Calculated properties

clean Ge(100)-p(2×2) with buckled dimers, surface Ge atom (bonded to 4 Ge, and to W of the adsorbate; 1.9 Å below the adsorbate-free surface's top heavy atom) beside the adsorbed product of the step WF5* → WF4* + F* (earlier: WF6 dissociates at its bond to F), surface concentration Γ = 0.78 nm⁻²
functional: r²SCAN ΔSCF on r²SCAN+rVV10 geometries
remark: its lab check passed, but had no case like this; a 3p hole stands in for the 3d one; the product may have lower forms; less sure, as electrons probably drifted into a level that the hole pulls down
Ge 3d5/2 core-level binding energy (CLBE, from the surface's pre-adsorption vacuum level, aligned to one measured peak): 33.60 eV
binding energy offset of the germanium 3d5/2 photoemission peak from the substrate's own peak: -0.20 eV
final-state (screening) contribution to the Ge 3d5/2 binding energy shift from the substrate line: 0.01 eV